With DFT (r2SCAN), we obtain for Ag₅IrLa₆ (Cmmm) a bulk modulus K of 60 GPa.

Calculations on MgSb₂F₁₂ (C2) with r2SCAN+rVV10 yield a second-order elastic constant C44 of 11.0 GPa, a second-order elastic constant C55 of 18.4 GPa, a second-order elastic constant C66 of 23.2 GPa, a second-order elastic constant C15 of 2.4 GPa, a second-order elastic constant C25 of -2.6 GPa and a second-order elastic constant C35 of 0.8 GPa.

With r2SCAN+rVV10, we obtain for CaGeBr (R-3m) a V/N of 27 Å³ per atom.

Calculations on SnGa₄Te₇ (Pc) with hybrid DFT (HSE06) yield a computed band gap Eg of 1.7 eV.